Formula  Case  Functional  Remark  Quadrupole coupling constant C_Q of ¹¹⁵In [MHz]
InGaZnO4 quenched into the amorphous state at 3 K ps⁻¹  In atom (bonded to 6 O; 3.97 Å from the defect) at an O vacancy (charge 0; the missing O was bonded to 1 In, 1 Ga and 2 Zn; nearest metals Ga at 1.5 Å, Zn at 1.5 Å, In at 2.2 Å, Zn at 2.5 Å and Zn at 3.6 Å)  HSE06 on r²SCAN geometries  such values missed their lab check, which had only other elements; a learned potential made the glass  -315